DFT results

Task: estimate the B3LYP result for skutterudite RhSb3.
Answer: c33 172 GPa, c44 51.1 GPa and c66 51.1 GPa